Computed values

Task: estimate the r2SCAN+rVV10 result for Ni2Sb2Se5 [P-3m1].
Answer: max. atomic moment 1.25 Bohr magnetons, J_s 0.00 T, absolute spin polarisation at the Fermi level 0.00 % and lowest energy among non-FM spin configurations, referenced to FM -148 meV per magnetic atom

Task: estimate the DFT-PBEsol result for a (001)-oriented Ti3BO surface [Pnma].
Answer: surface energy per unit area 2.80 J/m^2

Q: What does r2SCAN+U give for AgCuMn2Cr2O8 [Imm2]?
A: The max. atomic moment is 2.93 Bohr magnetons, the J_s is 0.92 T and the lowest energy among non-FM spin configurations, referenced to FM is 12 meV per magnetic atom.

Q: What does DFT (r2SCAN) give for FeCuGa [Cmcm]?
A: The mass per unit volume is 8.26 g/cc, the energy above the lowest-energy combination of other phases is 81 meV atom⁻¹, the cohesive energy (E_coh) is 3.84 eV/atom and the D(E_F) is 0.43 per eV per atom.

Task: estimate the r2SCAN+rVV10 result for InGaS [P-3m1].
Answer: ΔE_f -0.37 eV/atom

Task: estimate the DFT (r2SCAN) result for CrPdAl3 [P3m1].
Answer: mass per unit volume 4.83 g/cc, energy above the lowest-energy combination of other phases 140 meV atom⁻¹ and D(E_F) 0.23 per eV per atom

Q: What does r2SCAN+U give for IrVO3 [P-1]?
A: The mass per unit volume is 9.08 g/cc, the energy above the lowest-energy combination of other phases is 81 meV atom⁻¹ and the D(E_F) is 0.27 per eV per atom.

Task: estimate the a learned potential, at 300 K with vibrations, on a structure that the potential relaxed and DFT didn't result for NiZnP2 [P-3m1].
Answer: mean atomic volume at room temperature from a machine-learned force field with lattice vibrations 14.57 A^3/atom

Q: What does DFT (r2SCAN) give for Li2AcV2O6 [P4/mmm]?
A: The noncollinear stabilization energy relative to the most stable collinear configuration is 0.0 meV per magnetic atom, the frozen-geometry noncollinear (NCL) energy gain is 0.0 meV per magnetic atom, the stabilisation energy of non-coplanar magnetic order with respect to the lowest-energy planar or collinear order is 0.0 meV per magnetic atom, the energy gain of the lowest magnetic state found (collinear or noncollinear) over the trial's own order is 0.0 meV per magnetic atom, the net magnetization per magnetic atom after relaxation of the spin directions is 0.00 Bohr magnetons and the μ₀M (noncollinearity allowed) is 0.00 T.

Task: estimate the DFT (r2SCAN) result for Zr2Cr3Si5 [Ima2].
Answer: mass per unit volume 5.12 g/cc, energy above the lowest-energy combination of other phases 174 meV atom⁻¹, cohesive energy (E_coh) 4.88 eV/atom and D(E_F) 0.49 per eV per atom

Q: What does r2SCAN+U give for Ni2MoO6 [P-3]?
A: The max. atomic moment is 1.69 Bohr magnetons, the J_s is 0.00 T and the lowest energy among non-FM spin configurations, referenced to FM is -15 meV per magnetic atom.

Q: What does DFT (r2SCAN) give for Zn2TeS [Cm]?
A: The ΔE_f is -0.72 eV/atom.